Simulation summary

* triclinic C<sub>16</sub>H<sub>12</sub>ClFN<sub>2</sub> (P-1, #2): r2SCAN+rVV10 first-neighbor distance r(H–N) 1.01 Å, first-neighbor distance r(C–H) 1.08 Å, first-neighbor distance r(C–N) 1.30 Å, first-neighbor distance r(C–F) 1.36 Å, d<sub>NN</sub>(C–C) 1.37 Å, first-neighbor distance r(C–Cl) 1.75 Å
* tetragonal B<sub>2</sub>Nb<sub>2</sub>Ru<sub>5</sub>Ti (P4/mbm, #127): DFT-r2SCAN first-neighbor distance r(Ru–B) 2.17 Å, first-neighbor distance r(Ti–Ru) 2.59 Å, first-neighbor distance r(Nb–B) 2.63 Å